Calculated properties

Compound; Space group; System; Method; Remark; Result
hexagonal CdS; -; point defect Sb_Cd; HSE06; a charge may not be stable; "transition level above valence band (+3/+2) 0.28 eV; transition level below conduction band (+3/+2) 1.94 eV; transition level above valence band (+2/+1) 0.45 eV; transition level below conduction band (+2/+1) 1.78 eV"
θ-Al2O3; C2/m, No. 12; point defect H_i, ground-state configuration in each charge state; HSE06; not checked against measurements; "transition level above valence band (+1/-1) 4.35 eV; pressure coefficient of the transition level's height above the valence band (+1/-1) 10 meV/GPa; pressure coefficient of the transition level's depth below the conduction band (+1/-1) 36 meV/GPa"
t-HfO2; -; point defect Ta_i; G0W0 from r2SCAN + r2SCAN relaxation energies; "a lower state may be missing; spin-orbit coupling matters here, and is left out; less sure for a partly filled d or f shell; the host's gap may be too narrow; not converged with the cell's size; not checked against measurements"; transition level above valence band (+3/+1) 4.17 eV
tetragonal ZrO2; -; point defect Ir_Zr; r2SCAN with HSE06 band edges; "spin-orbit coupling matters here, and is left out; less sure for a partly filled d or f shell; the host's gap may be too narrow"; "transition level above valence band (+5/+2) 1.21 eV; transition level below conduction band (+5/+2) 4.50 eV; transition level above valence band (+2/+1) 1.83 eV; transition level below conduction band (+2/+1) 3.88 eV; transition level above valence band (+1/0) 2.27 eV; transition level below conduction band (+1/0) 3.44 eV"